Simulation summary

Ca4In2Sn5 (space group P2/m)
functional: r2SCAN meta-GGA
calculated electronic band gap: 0.00 eV

Na3Li3HgBr8 (space group R-3m)
functional: HSE06 hybrid DFT
calculated electronic band gap: 2.99 eV

C₁₂H₁₈N₄O₂ (space group C2/c, #15)
functional: HSE06 hybrid DFT
calculated electronic band gap: 4.53 eV

ordered Cd₀.₅Zn₀.₅S (space group I4̄2d, #122)
functional: GW (G0W0@r2SCAN)
calculated electronic band gap: 2.88 eV

Pa₂TeCl₈ (space group C2/m, #12)
functional: r2SCAN+rVV10
calculated electronic band gap: 1.33 eV

La₄GaTe₃ (space group P2/c, #13)
functional: HSE06 hybrid DFT
calculated electronic band gap: 0.00 eV

Rb₂CaThTe₄ (space group P2/m, #10)
functional: HSE06 hybrid DFT
calculated electronic band gap: 1.97 eV

Tl₂VI₄Cl₂ (space group C2/m, #12)
functional: HSE06 hybrid DFT
calculated electronic band gap: 1.27 eV

BiNiSbO₆ (space group P4₂nm, #102)
functional: HSE06 hybrid DFT
calculated electronic band gap: 1.39 eV

Li₂GeBr₄ (space group Fdd2, #43)
functional: HSE06 hybrid DFT
calculated electronic band gap: 3.23 eV

Y8NiSe4S3 (space group R-3m)
functional: HSE06 hybrid DFT
calculated electronic band gap: 0.00 eV

LaClF₂ (space group Cmcm, #63)
functional: r2SCAN meta-GGA
calculated electronic band gap: 5.03 eV

InV₆Se₈ (space group P1̄, #2)
functional: HSE06 hybrid DFT
calculated electronic band gap: 0.86 eV

K₂Na₂ThO₄ (space group C2/m, #12)
functional: HSE06 hybrid DFT
calculated electronic band gap: 3.36 eV

Na₃Ho₂BiO₆ (space group C2/m, #12)
functional: HSE06 hybrid DFT
remark: 4f levels left out
calculated electronic band gap: 4.41 eV

KHC₅O₄S₂ (space group P2₁/c, #14)
functional: HSE06 hybrid DFT
calculated electronic band gap: 1.65 eV

Pb₃O₂(TeO₃) (space group Cmc2₁, #36)
functional: HSE06 hybrid DFT
calculated electronic band gap: 3.27 eV

SrMnS₂ (space group Cmcm, #63)
functional: HSE06 hybrid DFT
calculated electronic band gap: 3.18 eV

Ag3ReI2Cl6 (space group C2/m)
functional: r2SCAN+rVV10
calculated electronic band gap: 0.00 eV

PdAsSe (space group P2₁/c, #14)
functional: HSE06 hybrid DFT
calculated electronic band gap: 0.00 eV

K₅HBr₄ (space group I4/mmm, #139)
functional: HSE06 hybrid DFT
calculated electronic band gap: 4.29 eV

BaAs₂F₈ (space group C2/m, #12)
functional: HSE06 hybrid DFT
calculated electronic band gap: 6.10 eV

BiTiSbO₆ (space group P312, #149)
functional: GW (G0W0@r2SCAN)
calculated electronic band gap: 3.55 eV

elpasolite K₂NaScF₆
functional: HSE06 hybrid DFT
calculated electronic band gap: 9.18 eV

Ag2TeSe2S (space group Cc)
functional: HSE06 hybrid DFT
calculated electronic band gap: 1.03 eV

Tl₃SrGa₃I₈ (space group R3̄m, #166)
functional: r2SCAN+rVV10
calculated electronic band gap: 1.76 eV

Ca₄CmO(BO₃)₃ (space group Cm, #8)
functional: HSE06 hybrid DFT
calculated electronic band gap: 5.61 eV

NiPt₂Zn₃ (space group P4/mmm, #123)
functional: r2SCAN meta-GGA
calculated electronic band gap: 0.00 eV

C15H15ClN4O4 (space group P-1)
functional: HSE06 hybrid DFT
calculated electronic band gap: 2.17 eV

Rb₂PtC₂ (space group P3̄m1, #164)
functional: HSE06 hybrid DFT
calculated electronic band gap: 1.79 eV

Ca₂HgCl₆ (space group C2/m, #12)
functional: HSE06 hybrid DFT
calculated electronic band gap: 3.78 eV

SrNb₂O₄ (space group Pbcm, #57)
functional: HSE06 hybrid DFT
calculated electronic band gap: 1.89 eV